DFT results

Compound, System, Method, Remark, "min. E_seg, E(most stable segregation site) − E(most stable site in bulk Ir) [eV]"
Ag at the Σ11 (113)[1-10] symmetric tilt grain boundary in fcc Ir, 1.17 solute atoms per nm², DFT (r2SCAN), this method missed its lab check, -0.44